Simulation summary

## La3Al2Ge2 [Immm], nonmagnetic calculation
r2SCAN results
computed band gap: 0.00 eV

## CaBO2(OH) [P21/c], (001) surface
r2SCAN results
surface energy: 0.65 J/m²

## Co2MnSi [Imm2]
r2SCAN results
magnetic moment: 1.52 μB per atom
measured: Co2MnSi (full-Heusler, Fm-3m): saturation moment per atom = 1.27 μB (bulk)

## PbSnO4 [Cmmm]
HSE06 results
computed band gap: 1.21 eV

## zinc-blende InP [F-43m]
r2SCAN+rVV10 results
density: 4.75 g/cm³
energy above competing phases: -251 meV/atom
cohesive energy: 3.45 eV/atom
measured: density = 4.79 g/cm³ (theoretical density), cohesive energy = 3.36 eV per atom (atomisation enthalpy)

## RbKS [Pnma]
r2SCAN+rVV10 results
shear modulus: 10 GPa
Young's modulus: 27 GPa

## BaNiSn3 [I4mm]
PBEsol results
bulk modulus: 65 GPa

## Sc3AlC2 [P63/mmc]
r2SCAN results
formation energy: -0.48 eV per atom

## HoCuAl [P-62m]
r2SCAN results
formation energy: -0.51 eV per atom

## BiMgO3 [R3], (2-1-13) slab
r2SCAN results
remark: may be polar
surface energy: 0.66 J/m²

## ilmenite-type CuVO3 [R-3]
r2SCAN results
magnetic moment: 0.00 μB per atom

## FeVTe3 [P21/m]
r2SCAN+rVV10 results
density: 6.29 g/cm³
energy above competing phases: 65 meV/atom
cohesive energy: 3.78 eV/atom
states at Fermi level: 0.18 per eV per atom

## Mg2ZnWO6 [R3]
HSE06 results
computed band gap: 4.65 eV

## SrH(OH) [P21/m]
AFQMC on the volume (with the RPA's size correction) results
volume by AFQMC: 13.89 Å³ per atom
correction by AFQMC to the volume: -1.6 %
bulk modulus by AFQMC: 32.4 GPa

## Ba2O(OH)2 [C2/m], (310) surface
r2SCAN results
surface energy: 0.44 J/m²

## Mn3GeC [R-3m]
revTPSS results
magnetic moment: 0.00 μB per atom

## CuFeO(PO4) [Pnma]
r2SCAN+U results
density: 4.41 g/cm³
energy above competing phases: -14 meV/atom

## Ce5Ga2Ge [I4/mcm]
r2SCAN results
computed band gap: 0.00 eV

## LiMnPO4 (LMP) [Cc]
r2SCAN+U results
largest atomic moment: 4.13 μB
magnetisation: 0.00 T
lead of parallel spins over the best other order: -3 meV per magnetic atom
measured: LiMnPO4 (olivine, Pnma): ordered moment = 5.2 μB (for Mn, neutron diffraction)

## Co2P5O16 [P2/c]
PET-OMat corrected by r2SCAN+U results
difference between the largest and the smallest expansion along the cell's axes, from 300 K to 1200 K, in dynamics under a potential corrected by DFT: 11.5 10⁻⁶/K
size of the mean linear thermal expansion from 300 to 1200 K: 10.7 10⁻⁶/K

## Bi2ClF5 [P21/m]
an optimally tuned hybrid (PBE-based, with a spin-orbit correction) results
computed excess of the least direct gap over the band gap, by the optimally tuned hybrid: 0.10 eV

## YSc(PO4)2 [I-4m2]
r2SCAN results
magnetic moment: 0.00 μB per atom

## Mg2Ni2H5 [P4/mmm], (110) surface, no spin
PBEsol results
surface energy: 0.91 J/m²

## MgSn2O5 [Cmcm]
r2SCAN results
magnetic moment: 0.00 μB per atom

## AuInI4 [P21/m]
r2SCAN+rVV10 results
mass that the first step gives off as I: 15.5 %

## Sr5Cr5O14 [R-3m]
r2SCAN+U results
density: 5.07 g/cm³
energy above competing phases: 19 meV/atom
states at Fermi level: 0.39 per eV per atom

## Ge2VO6 [C2/c]
PBEsol+DMFT at 600 K, paramagnetic results
largest instantaneous local moment along one axis by DMFT: 1.52 μB
paramagnet's largest lasting local moment along one axis by DMFT: 0.99 μB
gap of the paramagnet by DMFT: 0.46 eV

## antiperovskite Co3CuN, (111) slab
r2SCAN results
surface energy: 1.99 J/m²

## SrAu3Ga4 [P4/mmm], (102) slab
r2SCAN results
surface energy: 0.82 J/m²

## ordered Ag2Te0.5S2.5 [I4/m]
r2SCAN results
density: 6.14 g/cm³
energy above competing phases: 55 meV/atom
cohesive energy: 2.88 eV/atom
states at Fermi level: 0.42 per eV per atom

## ReRh2Pt2 [I4/mmm]
r2SCAN results
shear modulus: 124 GPa
Young's modulus: 327 GPa

## CaNi3 [R-3m], (10-11) slab
r2SCAN results
surface energy: 1.44 J/m²